Q: What does r²SCAN give for Sr2MgPbS4 [P2/m]?
A: The atomic volume is 25 Å3/atom.

Task: estimate the WC result for Mg4ZnCdO6 [C2/m, No. 12].
Answer: atomic volume 10 Å3/atom

Q: What does LDA give for CsNaSeF6 [P312, No. 149] (-1% biaxial strain in the (0001) plane)?
A: The atomic volume is 19 Å3/atom.

Q: What does r2SCAN-L give for BaIrRhP2 [I-4m2, No. 119]?
A: The atomic volume is 20 Å3/atom.

Q: What does MACE-MPA-0 (machine-learned potential) give for B3N2P [Imm2, No. 44] (+1.2% biaxial strain in the (100) plane)?
A: The atomic volume is 8 Å3/atom.

Task: estimate the LDA result for Cs3RbTe2 [P-4m2].
Answer: atomic volume 52 Å3/atom

Q: What does r²SCAN give for Ag2AlBSe4 [I-4, No. 82]?
A: The atomic volume is 22 Å3/atom.

Q: What does PET-OMat-S (machine-learned potential) give for LaAgPt2Al2 [Cccm, No. 66]?
A: The atomic volume is 19 Å3/atom.